hexagonal Mg3Ir2RhIn3 (10-10) (P-62m), 13.2 Å thin film
functional: r2SCAN
work function Φ: 4.11 eV

Ga4SbAs3 (Cm)
functional: HSE06
remark: doubtful: it includes the strain energy of another functional's geometry
mixing enthalpy with respect to P63mc GaAs and P63mc GaSb: 28.29 meV/atom

rhombohedral AgCu2Al4 (R-3m), Hg dopant on an Al site (Hg(Al)) (next to 12 Al), substitution level 1/16
functional: r2SCAN+SOC
remark: doubtful: it includes the strain energy of another functional's geometry
substitution energy: 0.70 eV

tetragonal Sc3Pd12In (P4/mmm), Zn dopant on a Pd site (Zn(Pd)) (site 4 of 5), Zn doping level: 8.33%
functional: TM
average DOS within approximately ±0.4 eV of the Fermi level: 0.418 states/eV per atom